With HSE06, we obtain for Sn4AuRb3 [Pmmn, orthorhombic] a computed band-gap energy of 0.96 eV.
With HSE06, we obtain for WZrO4 [P-1, triclinic] a computed band-gap energy of 1.52 eV.